Q: What does r²SCAN+rVV10 give for manganese incorporated on the molybdenum sublattice (site 3 of 3) in Mo₃Rh₅ (Amm2, No. 38) (substitution level 1/12)?
A: The electronic DOS in a window of about ±0.4 eV centered on the Fermi energy is 0.778 states/eV per atom, the degree of spin polarisation around EF is 1.04 %, the net spin magnetic moment per cell is 2.502 μB and the largest local magnetic moment (spin contribution) is 3.664 μB.

Task: estimate the HSE06 result for La2ZrRh4Sb3 (P-4m2).
Answer: electronic DOS in a window of about ±0.4 eV centered on the Fermi energy 0.495 states/eV per atom